Calculated properties

1. BaBiS2F (space group P4/nmm), (100) surface, 8.4 Å film: vdW-DF3-opt1 calculated band gap 1.0 eV